Computed values

Calculations on a Ti-on-Ta substitution (TiTa) in tetragonal IrTa (No. 141) (1 in every 18 substituted) with r²SCAN yield an energy of substitution of -0.60 eV.

Calculations on Lu substituting for Cd in wurtzite CdSe (P63mc) (1 in 18) with PET-OMAD-S (machine-learned potential) yield an energy of substitution of -1.63 eV.

Calculations on a C-on-B substitution (CB) (3-fold site) in orthorhombic Fe₂CrMgB₄ (No. 47) (1 in every 16 substituted) with GGA-PBEsol yield an energy of substitution of 1.99 eV.

Calculations on C substituting for Ge in GeS2 (I-42d) (1 in 10) with SevenNet-l3i5 (machine-learned potential) yield an energy of substitution of 2.91 eV.

Calculations on Ge substituting for Ga in Sc4RuCu2Ga (R-3m) (1 in 4) with optB88-vdW (remark: doubtful: it includes the strain energy of another functional's geometry) yield an energy of substitution of -0.41 eV.

With PET-OMat-S (machine-learned potential), we obtain for a Si-on-As substitution (SiAs) in orthorhombic In₃AsSSe₂ (No. 31) (1 in every 4 substituted) an energy of substitution of 1.34 eV.

Calculations on a La-on-Hf substitution (LaHf) (15-fold site) in trigonal Hf₅Si₃ (No. 162) (1 in every 30 substituted) with HSE (remark: doubtful: it includes the strain energy of another functional's geometry) yield an energy of substitution of 1.45 eV.

Calculations on a Ca-on-Na substitution (CaNa) in monoclinic ThNa₂Rb₂O₄ (No. 12) (1 in every 6 substituted) with HSE (remark: doubtful: it includes the strain energy of another functional's geometry) yield an energy of substitution of -1.13 eV.

With PET-OMAD-S (machine-learned potential), we obtain for an Al-on-Zn substitution (AlZn) in tetragonal ZnBaGe₃ (No. 107) (1 in every 5 substituted) an energy of substitution of 0.03 eV.

With HSE, we obtain for a Zr-on-Hf substitution (ZrHf) in orthorhombic NbTaHf₂Ge₂ (No. 71) (1 in every 10 substituted) (remark: doubtful: it includes the strain energy of another functional's geometry) an energy of substitution of -0.28 eV.

With HSE, we obtain for a Bi-on-Sn substitution (BiSn) (next to 1 Ge, 2 Si and 1 Sn) in triclinic Sn₂GeSi₂ (No. 2) (1 in every 12 substituted) (remark: doubtful: it includes the strain energy of another functional's geometry) an energy of substitution of 1.07 eV.

With HSE, we obtain for a Sr-on-Gd substitution (SrGd) in rhombohedral NiGdO₃ (No. 167) (1 in every 8 substituted) (remark: doubtful: it includes the strain energy of another functional's geometry) an energy of substitution of 3.14 eV.